DFT results

Crystal & Case & Method & Remark & Mean ICOHP of the intact back bonds to Y before the modification (surface O bonded to 1 H of the added atoms) [eV] & Mean ICOHP of the intact back bonds to Y after the modification (surface O bonded to 1 H of the added atoms) [eV] \\
\hline
initially bare bixbyite Y2O3(111), after adsorbing 1.5 HBr per nm² & 1.94 nm² cell & r2SCAN+rVV10 & from a provisional projection & -4.43 & -2.66 \\